Simulation summary

breakup of surface-bound CHOH into surface-bound COH and H fragments on (021)-oriented, Si-terminated C49 TiSi2 (crystal axes chosen so that a < c < b) by rev-vdW-DF2 (remark: this method missed its lab check) → forward activation barrier from the adsorbed reactant 0.82 eV